DFT results

With r2SCAN+rVV10, we obtain for Cd3Zn7Cl16 (space group P21/m) a density of 3.61 g/cm³, an energy above competing phases of 34 meV/atom and a cohesive energy of 2.70 eV/atom.